The Pt interstitial in trigonal Te (P3_121) was studied in DD-RSH-CAM, where its distance from the Pt atom to its nearest neighbour, Te (charge 0) equals 2.55 Å.